Calculated properties

monoclinic ZrO2 in P21/c, Ge on Zr's site next to Si on Zr's site, charge +1, spin 1/2, about C1 symmetry, nucleus: Zr with 7 O at 2.04 to 2.27 Å, 2.25 Å from the atom with the most spin; DD-PBE0 on HSE06 geometries (remark: the isotropic part lacks core polarization); ⁹¹Zr anisotropic hyperfine coupling constant b (A∥ = a + 2b) 0.27 MHz